DFT results

Calculations on AlMeCl2 adsorbed on bare Rh(111) (coverage 1.01 per nm², intact) with r2SCAN+rVV10 yield a shortest Al(adsorbate)-Rh(surface) bond length of 2.44 Å, a shortest Cl(adsorbate)-Rh(surface) bond length of 2.46 Å, a shortest C(adsorbate)-Rh(surface) bond length of 2.16 Å, a largest change in Al-C bond length on adsorption of 0.323 Å, a largest change in Al-Cl bond length on adsorption of 0.154 Å and a largest change in C-H bond length on adsorption of 0.017 Å.
With G₀W₀@r2SCAN + r2SCAN relaxation energies, we obtain for a cerium dopant on a zirconium site in zirconia (Pca21, orthorhombic) (remark: less sure for a partly filled d or f shell; the host's gap may be too narrow; not converged with the cell's size; not checked against measurements) a (0/1-) CTL above the VBM of 3.49 eV.
Calculations on the reaction cyclo[CCCHCHCH]* → CCHCHCHC* on Al/Rh-terminated RhAl(110) with harmonic transition-state theory on optB88-vdW//rev-vdW-DF2 (remark: the same calculation in rev-vdW-DF2 missed its lab check on barriers) yield a log10 of the forward rate constant in s⁻¹ at 200 °C of 4.0, a log10 of the forward rate constant in s⁻¹ at 300 °C of 5.6, a log10 of the forward rate constant in s⁻¹ at 400 °C of 6.7 and a log10(k_rev/s⁻¹) at 300 °C of 8.3.
With LAK on r2SCAN geometries, we obtain for an O atom (bonded to 1 In and 3 Zn; 2.84 Å from the defect) at an O vacancy holding two H (charge +2; as one H on metal and a hydroxyl; the missing O was bonded to 1 In, 1 Ga and 1 Zn; nearest metals Ga at 1.6 Å, Zn at 2.0 Å, Zn at 3.0 Å, In at 3.0 Å and In at 3.6 Å) in low-density a-InGaZnO4 (ρ = 5.24 g/cm³) (remark: such values missed their lab check; a learned potential made the glass) a C_Q (e²qQ/h) of ¹⁷O of 2.50 MHz.
Calculations on the reaction WF6 → WF5* + F* at a full inhibitor layer of bis(dimethylamino)dimethylsilane (bound by SiMe2(NMe2)2 + H* → SiC4H12N* + C2H7N; 2.1 per nm²) on amorphous SiO2 with 4.1 OH per nm² (1.45 nm² cell) with r2SCAN+rVV10 (remark: an unconfirmed saddle; one patch of a glass that a learned potential made; the slab has a lower form) yield a r‡(W–O) for the reacting atoms of 1.96 Å, a r‡(F–Si) for the reacting atoms of 1.69 Å, a r‡(W–F) for the reacting atoms of 2.17 Å and a r‡(O–Si) for the reacting atoms of 2.34 Å.
Calculations on dissociative electron ionisation of an isolated ClNO2 molecule giving neutral ClNO, O⁺ and 2 outgoing electrons with ωB97M-V//ωB97X-D3(BJ) (remark: not checked against measurements; unsure, as CCSD(T) disagrees) yield a thermochemical reaction threshold ΔE(0 K) of 16.80 eV.
With ωB97X-D3(BJ), we obtain for gaseous AlClBr2⁻ (doublet, anion of: dibromochloroaluminium) a Hirshfeld charge on Al of 0.08 e, a Hirshfeld charge on Cl of -0.36 e, a Hirshfeld partial charge on each bromine atom of -0.36 e, a Hirshfeld atomic spin population of aluminum of 0.74, a Hirshfeld atomic spin population of chlorine of 0.08 and a Hirshfeld ρs per Br atom of 0.09.
Calculations on P42/nmc ZrO2 containing 3.12% uncompensated V_O per O site (lattice-matched to the (111) plane of the polar phase at 0% biaxial strain, in its own lowest-energy orientation, Zr32O62 supercell) with DFT (LDA) (remark: not checked against measurements) yield a smallest pseudocubic lattice constant of 5.027 Å, an intermediate pseudocubic lattice parameter of 5.027 Å and a largest pseudocubic lattice parameter of 5.123 Å.
With r2SCAN+rVV10, we obtain for the polar Pca2₁ phase of HfO2 with 12.5 cat.% Nd and compensating vacancies on 3.12% of O sites (zero pressure, one Hf28Nd4O62 SQS) (remark: the polar phase is strongly distorted) an average Bader charge of Nd of 2.21 e, an average Bader charge of Hf of 2.72 e and an average Bader charge of O of -1.37 e.
Calculations on an isolated Pt adatom on 1 ML pseudomorphic Ag/Pt(111) with RPBE (remark: the same calculation in r2SCAN+rVV10 missed its lab check on metal adatoms; the added element's arrangement is assumed) yield an E_ads (vs. isolated atom, negative = bound) of -3.148 eV.
With scalar-relativistic r2SCAN, we obtain for a two-atom system of uncharged Kr and La in free space (sign convention: + for a positive La end, state: lowest found) a permanent dipole moment (PDM) at R = 0.8 Å of 0.68 D, a permanent dipole moment (PDM) at R = 0.9 Å of 0.94 D, a permanent dipole moment (PDM) at R = 1 Å of 0.90 D, a permanent dipole moment (PDM) at R = 1.1 Å of 0.85 D, a permanent dipole moment (PDM) at R = 1.2 Å of 2.44 D and a permanent dipole moment (PDM) at R = 1.3 Å of 0.77 D.
Calculations on a Cl atom (bonded to Si, and to Ru of the surface) of intact adsorbed SiH3Cl on Ru(0001), with a quarter layer of O in hcp hollows (2×2) (coverage 0.99 per nm²) with PBEsol ΔSCF on r2SCAN+rVV10 geometries (remark: not checked against measurements; at best metastable, as a reacted form is lower) yield a Cl 2p3/2 CLS vs. Si-bonded Cl in gas-phase SiH3Cl (WF of the adsorbate-free surface added) of -1.07 eV.
Calculations on a nickel dopant on a tin site in tetragonal rutile tin dioxide (defect conc. 1E20/cm³, charge 0) with r2SCAN + T-matrix and Boltzmann transport (remark: this method missed its lab check) yield an average defect scattering rate of 1.5 THz phonons from the force-constant difference alone of 0.35 ns⁻¹, an average defect scattering rate of 2 THz phonons from the force-constant difference alone of 1.1 ns⁻¹, an average defect scattering rate of 3 THz phonons from the force-constant difference alone of 18 ns⁻¹, an average defect scattering rate of 4 THz phonons from the force-constant difference alone of 52 ns⁻¹, an average defect scattering rate of 6 THz phonons from the force-constant difference alone of 60 ns⁻¹ and an average defect scattering rate of 8 THz phonons from the force-constant difference alone of 77 ns⁻¹.
Calculations on a technetium dopant on an indium site in bixbyite indium oxide (Ia-3, cubic) (lowest-energy configuration for each charge state) with DFT (r2SCAN) (remark: the supercell may bias an open shell's anisotropy; not checked against measurements) yield a lowest of the three principal elastic dipole components, charge +1, Fermi level pinned to the VBM (positive = lattice dilation) of -5.0 eV, a median eigenvalue of Pij for q = +1 and EF = Ev (positive = lattice expansion) of -5.0 eV and a largest principal value of the elastic dipole tensor in charge state +1 with the Fermi level at the VBM (positive for lattice expansion) of -4.1 eV.
With B2GP-PLYP-D3(BJ)//ωB97X-D3(BJ), we obtain for the gas-phase dissociative electron attachment e⁻ + SiMe3(OtBu) → SiMe3 + OtBu⁻ (remark: not checked against measurements) a thermochemical reaction threshold ΔE(0 K) of 3.26 eV.
Calculations on a shorted capacitor of monoclinic (P21/c) Hf0.5Zr0.5O2 (001) between Mo(110) electrodes (8 cation planes thick, ordered alloy, clamped to the polar phase's lattice, twofold axis a along the polar phase's long axis, bcc Mo strained to fit the film, abrupt single-domain model) with LDA on r2SCAN+rVV10 geometries (remark: not checked against measurements) yield an abs(Ez) in the film of 0.2 MV/cm.
With DFT (r2SCAN), we obtain for a Ga atom (bonded to 4 O; 2.55 Å from the defect) at an O vacancy holding two H (charge +2; as one H on metal and a hydroxyl; the missing O was bonded to 1 In, 2 Ga and 1 Zn; nearest metals Ga at 1.7 Å, Ga at 2.2 Å, In at 2.4 Å, Zn at 2.5 Å and Zn at 3.6 Å) in amorphous 1:2:1 indium-gallium-zinc oxide (remark: not checked against measurements; a learned potential made the glass; without the cell's charged background, about 0.2 eV higher per unit of positive charge; with the core hole its sign may differ) a Ga 1s binding energy shift in the initial-state approximation, relative to the Ga mean in the pristine film of -0.10 eV and an initial-state chemical shift of the Ga 1s XPS binding energy from the same atom's defect-free value of 0.01 eV.
With r2SCAN+rVV10, we obtain for a surface Si atom (bonded to H, 4 Ni and Si; 0.2 Å above the adsorbate-free surface's top heavy atom) beside adsorbed atomic H on bare NiSi(010), in the setting Pnma, whose b is the shortest axis (coverage 0.89 per nm²) (remark: the thin slab distorts; the surface is metastable, as it has a lower form) a Si–H bond length of 1.50 Å, a minimum Si–Ni bond length of 2.27 Å, a distance from Si to its farthest bonded Ni neighbor of 2.46 Å and a silicon–silicon bond length of 2.47 Å.
Calculations on an O atom (bonded to 1 Ga and 3 Zn; 3.78 Å from the defect) at interstitial H (charge +1; as a hydroxyl; nearest metals Zn at 2.4 Å, Ga at 2.4 Å, Ga at 2.5 Å, Ga at 2.5 Å and Zn at 2.6 Å) in amorphous 1:3:6 indium-gallium-zinc oxide with HSE06 on r2SCAN geometries (remark: such values missed their lab check; a learned potential made the glass; includes a lasting rearrangement of the glass) yield a C_Q (e²qQ/h) of ¹⁷O of 2.88 MHz.
Calculations on Gd-doped wurtzite AlN with Gd on 33.3% of cation sites ((0001) layer under equibiaxial strain of -2%, one Al32Gd16N48 special quasi-random cell, domain-wall-free polarity inversion through the h-BN-like layered structure) with r2SCAN+rVV10 (remark: 4f levels left out) yield a VTS per cation of 25.25 Å3, a c/a ratio in the transition-state geometry of 1.648 and a calculated bandgap energy (at the transition state) of 2.1 eV.
Calculations on Al substituting for Ru in amorphous Ru50Ta50 (mean value over the sites sampled) with DFT (r2SCAN) (remark: a learned potential made the glass) yield an Al Bader charge of 1.53 e, a VB(Al) of 7.2 Å3, an Al magnetic moment of 0.0 μ_B and a shortest Al–X distance (X = any atom) of 2.49 Å.
Calculations on the reaction B-O + NH3 → B-NH2 + H-O of one molecule with one B-O bond in borosilicate glass with four B to 15 Si (modelled as Si30B8O72) (at one 1.37 Å bond picked for a low transition state, with the attacked B bonded to 3 O, and the leaving O to 1 B and 1 Si at an angle of 124° to the bond) with rev-vdW-DF2 on r2SCAN+rVV10 geometries (remark: the same calculation in r2SCAN+rVV10 missed its lab check on reaction energies; the glass is a bond-switching model) yield an energy change on reaction, starting from the free gas and the gas-free glass (negative when favoured) of -0.34 eV.
With RPBE on rescaled rev-vdW-DF2 geometries, we obtain for a single fluorine solute atom on a substitutional site 4.1 Å below the (111) surface of copper (remark: the same calculation in rev-vdW-DF2 missed its lab check on pure metals) a F-for-Cu substitutional energy with μ(F) = E(HF, gas) − ½E(H2, gas) and μ(Cu) = E(solid Cu) per atom of 2.05 eV.
Calculations on a gain peak (mostly the antisymmetric deformation of CH3 bonded to N) in the infrared difference spectrum (after less before, reacting groups only, field normal to the surface, 20 cm-1 line width) of the step SiMe3(NMe2) → SiMe3* + NMe2* on bare Si(100), with buckled dimers (p(2×2)) (1.2 nm² cell) with r2SCAN+rVV10 (remark: the product may have lower forms) yield a wave number (harmonic) of 1505 cm⁻¹.